compound	space group	method	ωp [eV]	Fermi-surface rms average of vF [×10⁵ m/s]	electrical resistivity times electron MFP [×10⁻¹⁶ Ω m²]	minimum plasma frequency [eV]	plasma frequency along the direction where it is highest [eV]	product of bulk resistivity and mean free path (ρ0λ) along the optimal axis [×10⁻¹⁶ Ω m²]
intermetallic TaRh6Sn	P4/mmm, #123	r²SCAN	4.62	4.78	11.6	3.99	4.90	10.4